Calculated properties

HfRhAs (Pnma) | r²SCAN | reflectance (450 nm): 50 % | reflectance (550 nm): 49 % | reflectance (633 nm): 54 % | reflectance (650 nm): 54 %
ZrPtSi<sub>2</sub> (Cmcm) | r²SCAN | calculated band gap: 0.00 eV